DFT results

According to r2SCAN+U, Sr3V(BO3)3 (R-3, no. 148) has an electron density of states mass of 9.7 m_e, an effective density of conduction states at 300 K of 7.6e+20 per cm³, a distance to the next conduction band of its spin of 0.06 eV, a distance to the conduction bottom of the other spin of 1.23 eV, a hole mass of 43 m_e and a hole density of states mass of 17 m_e.